Simulation summary

With HSE06 ΔSCF on r2SCAN geometries, we obtain for an O atom (neighbours Zn at 1.92 Å (which has 3 O), Zn at 1.95 Å (4 O), Zn at 2.05 Å (5 O), In at 2.16 Å (6 O); 2.74 Å from the defect) at interstitial H (charge -1; as H on metal; nearest metals Zn at 1.7 Å, In at 1.8 Å, Ga at 2.5 Å, Zn at 3.3 Å and Zn at 3.3 Å) in amorphous InGaZnO₄ generated with a cooling rate of 270 K/ps (remark: not checked against measurements; a learned potential made the glass; usually not the lowest form at this charge; without the cell's charged background, about 0.2 eV higher per unit of positive charge) an E_B(O 1s) − ⟨E_B(O 1s, defect-free film)⟩ of -0.25 eV.

With HSE06 ΔSCF on r2SCAN+rVV10 geometries, we obtain for an O atom (in CH2O2; bonded to H and C; donating an H bond to O) of reacted HCOOH (turned into C2H5O2 (with CH3 from the slab, on Si)) on amorphous SiO2 with 2.1 OSiMe3 and 2.1 OH per nm² (coverage 0.69 per nm²) (remark: not checked against measurements; one small patch, and a learned potential made the glass; the surface is metastable, as it has a lower form; other products may be lower) an O 1s BE shift (ref. O bound to H and C in HCOOH gas) of -3.36 eV.

With HSE06 ΔSCF on r2SCAN geometries, we obtain for an O atom (neighbours Zn at 1.90 Å (which has 4 O), In at 2.13 Å (6 O), In at 2.15 Å (5 O); 3.86 Å from the defect) at an O vacancy holding one H (charge -1; as H on metal; the missing O was bonded to 3 In and 1 Ga; nearest metals Ga at 1.6 Å, In at 2.2 Å, In at 2.4 Å, In at 2.5 Å and Ga at 3.4 Å) in amorphous 2:1:2 indium-gallium-zinc oxide (remark: not checked against measurements; a learned potential made the glass; it may ionize in a larger cell; metals trap two of the electrons, and in HSE06 such forms are almost never as stable as charge +1; includes a lasting rearrangement of the glass; without the cell's charged background, about 0.2 eV higher per unit of positive charge) an E_B(O 1s) − ⟨E_B(O 1s, defect-free film)⟩ of -0.74 eV.

Calculations on an O atom (bonded to 2 Si at 1.61 to 1.65 Å with an angle of 149°; 3.4 Å from the defect's centre; 0.6 Å into the amorphous SiO2 from the interface) at a Si dangling bond (backed by three Si, a centre of the Pb family) (charge -1; 0.9 Å into the Si from the interface) in a stack of SiO2 on Si(001) (model 2) with r2SCAN ΔSCF on HSE06 geometries (remark: atoms' shifts narrowly missed their lab check; one small model of the interface) yield an O 1s binding energy shift relative to the average inside the defect-free amorphous SiO₂ of -1.67 eV.

Calculations on an O atom (bonded to 1 Si at 1.66 Å and 2 Hf at 2.06 to 2.32 Å; 2.9 Å from the defect's centre; 0.2 Å into the amorphous SiO2 from the interface) at interstitial O (charge -2; 0.6 Å into the amorphous SiO2 from the interface) in a stack of orthorhombic HfO₂(100)/amorphous SiO₂ stack with PBEsol ΔSCF on HSE06 geometries (remark: atoms' shifts narrowly missed their lab check; one small model of the interface; includes this model's interface dipole) yield a core-level O 1s binding-energy shift (relative to the mean line inside the orthorhombic HfO2 without the defect) of 0.65 eV, an initial-state part of the O 1s shift (relative to the mean line inside the orthorhombic HfO2 without the defect) of 0.05 eV and a final-state (screening) component of the O 1s binding-energy shift with respect to the mean peak position inside the orthorhombic HfO₂ without the defect of 0.60 eV.

With r2SCAN ΔSCF on r2SCAN+rVV10 geometries, we obtain for an O atom (in C9H24HfN3O3; bonded to 2 O, and to Hf of the surface) of the adsorbed product of the step O-Hf(NEtMe)3* + O3 → O-Hf(NEtMe)2(NMeCHMe-OOOH)* (earlier: Hf(NEtMe)4 binds at O-H and loses NEtMe as HNEtMe) on hydroxylated monoclinic HfO₂ (-111) facet with 2.3 terminal OH and 2.3 μ-OH groups per nm² (areal coverage of 0.76 per square nanometer) (remark: not checked against measurements; the product may have lower forms; less sure, as electrons probably drifted into a level that the hole pulls down) a core-level O 1s binding-energy shift (relative to O bonded to 2 O in gaseous O3) of -6.89 eV and a final-state (screening) part of the O 1s shift (relative to O bonded to 2 O in gaseous O3) of -3.34 eV.